DFT results

| Crystal | Space group | Case | Theory | Remark | Result | expt. |
|---|---|---|---|---|---|---|
| hexagonal Co2Fe | P-6m2 | - | EAM (force field) | - | mean atomic volume 11.2 Å3/atom | - |
| trigonal ordered Al0.5Ga0.5P | P3m1 | 2 + 2 superlattice | GFN1-xTB (tight binding) | - | mean atomic volume 22.0 Å3/atom | - |
| MoVS2TeSe | P3m1 | 2 + 2 superlattice | PBE+D3(BJ) | - | mass density 6.071 g/cm3; mean nearest-neighbour distance 2.451 Å; unit-cell edge length a 3.269 Å; unit-cell edge length c 24.68 Å; Se–neighbour distance averaged over the 3 closest atoms 2.515 Å; Te–neighbour distance averaged over the 3 closest atoms 2.697 Å | - |
| tetragonal Al2Ni2RuCuTi2 | P4mm | 2 + 2 superlattice | WC | - | formation energy from the elements -0.52 eV/atom | - |
| Hf2CN | R-3m | - | DFT (PBEsol) | - | electronic density of states near the Fermi level (within about 0.4 eV) 0.234 states/eV per atom | - |
| SnPbSi2CGe3 | Pmm2 | 1 + 1 superlattice | MACE-MPA-0 (machine-learned potential) | - | Debye temperature ΘD from the average sound velocity 159.4 K | - |
| tetragonal ReW3 | P4_2/mmc | - | optB86b-vdW | doubtful: it includes the strain energy of another functional's geometry | formation energy from the elements 0.13 eV/atom | - |
| hexagonal Re3W | P-6m2 | - | MS2 | - | electronic density of states near the Fermi level (within about 0.4 eV) 0.950 states/eV per atom | - |
| cubic CdCuBe4 | F-43m | - | DFT (PBE) | - | mean atomic volume 10.5 Å3/atom | - |
| NaBiTeSe | P3m1 | 1 + 1 superlattice | r2SCAN meta-GGA | - | mean atomic volume 36.9 Å3/atom | - |
| tetragonal ordered Sn0.5Ge0.5O2 | P-42_1m | - | MACE-MPA-0+D3(BJ) (machine-learned potential) | - | mean atomic volume 10.9 Å3/atom | - |
| tetragonal AgNaTe | P4/nmm | - | SevenNet-0 (machine-learned potential) | - | mean atomic volume 26.5 Å3/atom | - |
| TaNbCN | P3m1 | 4 + 4 superlattice | DFT (PBEsol) | - | mass density 11.65 g/cm3; mean nearest-neighbour distance 2.186 Å; unit-cell edge length a 3.017 Å; unit-cell edge length c 21.69 Å; N–neighbour distance averaged over the 6 closest atoms 2.219 Å; C–neighbour distance averaged over the 6 closest atoms 2.196 Å | - |
| orthorhombic ZnCd2SeSTe | Pmm2 | 1 + 1 superlattice | SevenNet-0 (machine-learned potential) | - | formation energy from the elements -0.58 eV/atom | - |
| Cd3ZnS2Se2 | Pm | - | DFT (PBEsol) | - | unit-cell edge length a 6.775 Å; lattice constant b 4.098 Å; unit-cell edge length c 7.135 Å; mass density 5.237 g/cm3; mean nearest-neighbour distance 2.466 Å; angle between the a and c axes of the conventional cell 90.07 deg | - |
| chalcopyrite zinc tin diarsenide | I-42d | - | DFT (PBEsol) | - | calculated electronic band gap 0.00 eV | band gap 0.73 eV |